First-principles data

With r²SCAN, we obtain for Y<sub>3</sub>WAl<sub>3</sub>Ge<sub>2</sub> (space group P-62m, no. 189) a DOS at the Fermi level of 0.33 per eV per atom.
With r²SCAN, we obtain for LaScFe<sub>2</sub>Ge<sub>2</sub>C (space group Cm, no. 8) a DOS-weighted average of E − E<sub>F</sub> over occupied Fe 3d states of -2.64 eV, a Ge 4s electron count per atom (filled states) of 1.4, a DOS-weighted average of E − E<sub>F</sub> over occupied Ge 4s states of -8.97 eV, a Ge 4p electron count per atom (filled states) of 3.1, a DOS-weighted average of E − E<sub>F</sub> over occupied Ge 4p states of -3.01 eV and a C 2p electron count per atom (filled states) of 3.4.
With r2SCAN+rVV10, we obtain for ordered PdTe<sub>1.5</sub>Se<sub>0.5</sub> (space group C2/m, no. 12) a worst-axis ρ<sub>0λ</sub> of 41.7 ×10⁻¹⁶ Ω m².
With r²SCAN, we obtain for Ca<sub>3</sub>PtAl<sub>3</sub>Ge<sub>2</sub> (space group P-62m, no. 189) a Pt 5d electron count per atom (filled states) of 9.1, a DOS-weighted average of E − E<sub>F</sub> over occupied Pt 5d states of -3.43 eV, an Al 3p electron count per atom (filled states) of 2.4, a DOS-weighted average of E − E<sub>F</sub> over occupied Al 3p states of -2.98 eV, a Ge 4s electron count per atom (filled states) of 1.5 and a DOS-weighted average of E − E<sub>F</sub> over occupied Ge 4s states of -8.14 eV.
With r2SCAN+rVV10, we obtain for Pa(HPO<sub>3</sub>)<sub>2</sub> (space group P-3m1, no. 164) an average Pa Bader charge of 2.88 e, an average H Bader charge of -0.57 e, an average P Bader charge of 3.68 e and an average O Bader charge of -1.52 e.
Calculations on MgTiPtZn (space group F-43m, no. 216) with r²SCAN yield an E<sub>f</sub> of -0.63 eV atom⁻¹.
With r²SCAN, we obtain for Mn<sub>4</sub>Se<sub>3</sub>S<sub>2</sub> (space group C2/m, no. 12) a shear modulus G of 32.0 GPa, an elastic modulus of 81.1 GPa, a lateral contraction ratio ν of 0.26, a density of 4.86 g cm⁻³, a hydrostatic bulk modulus of 56.3 GPa and an A<sub>U</sub> of 0.23.
Calculations on NiMnN<sub>2</sub> (space group I-42d, no. 122) with r²SCAN (remark: metallic, and in good metals electrons carry most of the heat) yield a bulk-to-shear modulus ratio of 3.84, a longitudinal elastic wave velocity (v<sub>l</sub>) of 6.47 km s⁻¹, a transverse speed of sound of 2.84 km s⁻¹, an average speed of sound of 3.21 km s⁻¹, a Debye temperature of 440 K and a theoretical minimum κ<sub>L</sub> of 1.4 W/(m·K).